- Ti4GeN2(130) (Cmcm, No. 63): r²SCAN (remark: on (130), next to Ge and Ti) energy of H2's fragments side by side in r2SCAN -1.24 eV
- Sc2Zr (C2/m), (100) surface: r²SCAN (remark: on (100), next to Sc and Zr) energy of H2's fragments side by side in r2SCAN -1.53 eV
- BaMg2Bi2(10-11) (P-3m1, No. 164): r²SCAN (remark: on (10−11), next to Bi and Mg) energy of H2's fragments side by side in r2SCAN 1.35 eV
- Ca8In3(001) (P-1, No. 2): r²SCAN (remark: on the first side of (001), next to Ca and In) energy of H2's fragments side by side in r2SCAN -0.62 eV
- alpha-ZrSi (Pnma), (210) surface: r²SCAN (remark: on (210), next to Si and Zr) energy of H2's fragments side by side in r2SCAN -0.23 eV
- Rh2In3 (P-3m1), (0001) surface: r²SCAN (remark: on (0001), next to Rh) energy of H2's fragments side by side in r2SCAN -0.69 eV
- Ti3Zn3C(110) (Fd-3m, No. 227): r²SCAN (remark: on (110), next to Ti) energy of H2's fragments side by side in r2SCAN -2.28 eV
- YNiSi3(131) (Cmmm, No. 65): r²SCAN (remark: on (131), next to Ni, Si and Y) energy of H2's fragments side by side in r2SCAN -0.58 eV
- Cu2CdSiTeS3 (Cm), (010) surface: r²SCAN (remark: on (010), next to Cd, Cu and S) energy of H2's fragments side by side in r2SCAN 0.01 eV
- LaYO2(01-12) (R-3m, No. 166): r²SCAN (remark: on (01−12), next to Y) energy of H2's fragments side by side in r2SCAN -1.91 eV
- chalcopyrite BeSiAs2(102): r²SCAN (remark: on (102), next to As and Si) energy of H2's fragments side by side in r2SCAN -1.41 eV
- Ag2ZnGeTe4 (I-4), (110) surface: r²SCAN (remark: on (110), next to Ag, Te and Zn) energy of H2's fragments side by side in r2SCAN 0.18 eV
- Mn2FeCo (F-43m), (110) surface: r²SCAN (remark: on (110), nearest to Co) energy of H2's fragments side by side in r2SCAN -1.11 eV
- Hg2CdS3 (Cc), (010) surface: r²SCAN (remark: on (010), next to Cd and S) energy of H2's fragments side by side in r2SCAN 0.76 eV
- Mn3Pt7(510) (C2/m, No. 12): r²SCAN (remark: on (510), next to Pt) energy of H2's fragments side by side in r2SCAN -1.14 eV
- Ag2SbSe3(010) (Pnma, No. 62): r²SCAN (remark: on (010), next to Se) energy of H2's fragments side by side in r2SCAN -0.07 eV
- Sr5YO6(001) (C2/m, No. 12): r²SCAN (remark: on (001), next to O and Sr) energy of H2's fragments side by side in r2SCAN 0.01 eV
- CeCuGeH (P-3m1), (0001) surface: r²SCAN (remark: on the Cu side of (0001), next to Cu and Ge) energy of H2's fragments side by side in r2SCAN -0.36 eV
- YBi2O4Br(102) (P4/mmm, No. 123): r²SCAN (remark: on (102), next to Bi and O) energy of H2's fragments side by side in r2SCAN -0.29 eV
- Nd2AlGe2As4(001) (C2/m, No. 12): r²SCAN (remark: on (001), next to As) energy of H2's fragments side by side in r2SCAN 0.44 eV
- SrMg9Cu3 (C2/m), (010) surface: r²SCAN (remark: on the SrMgCu side of (010), next to Cu and Mg) energy of H2's fragments side by side in r2SCAN -0.85 eV
- Nb3WMo(20-1) (C2/m, No. 12): r²SCAN (remark: on (20−1), next to Mo, Nb and W) energy of H2's fragments side by side in r2SCAN -2.00 eV
- Zr2N(110) (P4_2/mnm, No. 136): r²SCAN (remark: on (110), next to Zr) energy of H2's fragments side by side in r2SCAN -2.32 eV
- La9Al3N2(001) (P4/mmm, No. 123): r²SCAN (remark: on the La side of (001), next to La) energy of H2's fragments side by side in r2SCAN -1.88 eV
- LaNiSn2 (Cmcm), (131) surface: r²SCAN (remark: on (131), next to La and Ni) energy of H2's fragments side by side in r2SCAN -0.29 eV
- ThFe2Co3(110) (Cmmm, No. 65): r²SCAN (remark: on the Co side of (110), next to Co and Fe) energy of H2's fragments side by side in r2SCAN -1.30 eV
- Ca3Ag2Al7(10-11) (R-3m, No. 166): r²SCAN (remark: on (10−11), next to Al and Ca) energy of H2's fragments side by side in r2SCAN -0.72 eV
- YNiGe2(131) (Cmcm, No. 63): r²SCAN (remark: on (131), next to Ni and Y) energy of H2's fragments side by side in r2SCAN -0.28 eV
- Mg2Pt5Ge(201) (Pbam, No. 55): r²SCAN (remark: on (201), next to Pt) energy of H2's fragments side by side in r2SCAN -1.07 eV